## AlInZnSeTe₃ [P1, triclinic]
DFT-LDA results
average volume per atom: 28.5 Å³ per atom

## Pb2SiGe3 [P3m1]
r2SCAN meta-GGA results
average volume per atom: 28.1 Å³ per atom

## zirconium iridium arsenide ZrIr₂As₂ [I4/mmm, tetragonal], lattice fixed to that of ZrCo₂As₂
MACE-MPA-0 (machine-learned potential) results
remark: without LO-TO splitting
maximum zone-center phonon frequency (no LO-TO splitting): 426 1/cm

## lithium zinc nitride Li₄ZnN₂ [R3̄m, rhombohedral]
DFT (PBEsol) results
elastic stiffness c13: 27.34 GPa
elastic stiffness c33: 229.5 GPa
elastic stiffness c44: 38.96 GPa
Poisson's ratio (Hill): 0.224
longitudinal acoustic velocity (polycrystalline average): 6.794 km/s
speed of sound (shear waves, polycrystal): 4.051 km/s

## Cd₃MgS₂Se₂ [Fmm2, orthorhombic]
r²SCAN+D4 results
average volume per atom: 26.1 Å³ per atom

## yttrium chromium indium nitride Y₆Cr₂InN₃ [C2/m, monoclinic]
DFT (PBEsol) results
remark: not the ground state
calculated band-gap energy: 0.00 eV

## Y₂TeSeF₂ [C2/m, monoclinic], +1% biaxial strain parallel to (010), zero out-of-plane strain
DFT (PBEsol) results
wavenumber of the lowest-lying optical phonon at the Brillouin zone centre (negative if imaginary): 35.05 1/cm

## tungsten hemiboride (W₂B) [I4/mcm, tetragonal], +4.5% [100] uniaxial strain, lateral dimensions fixed
SCAN+rVV10 results
density of states within about 0.2 eV of the Fermi energy: 0.536 states/eV per atom
E(ε) − E(0): 38.76 meV per atom
longitudinal stress in uniaxial tension (+) or compression (−): 21.84 GPa

## Ca-Zn-In compound CaZn₂In [P4/mmm, tetragonal]
DFT (PBEsol) results
density of states within about 0.2 eV of the Fermi energy: 0.514 states/eV per atom
VRH shear modulus G: 27.43 GPa
aggregate Young's modulus Y (VRH): 69.23 GPa
elastic stiffness c11: 78.18 GPa
elastic stiffness c12: 27.64 GPa
elastic stiffness c13: 37.84 GPa

## Cu₂AgPS₄ [Pmn2₁, orthorhombic], +1.6% biaxial strain parallel to (001), zero out-of-plane strain
PBEsol+D3 results
E(ε) − E(0): 5.850 meV per atom
mean in-plane stress σ∥ (positive = tensile): 3.220 GPa

## gallium aluminum antimonide Ga₄Al₃Sb₇ [R3m, rhombohedral]
PET-OMAD-S (machine-learned potential) results
ΔEf: -0.12 eV atom⁻¹

## yttrium indium germanide Y₂InGe [Amm2, orthorhombic]
DFT (PBEsol) results
calculated band-gap energy: 0.00 eV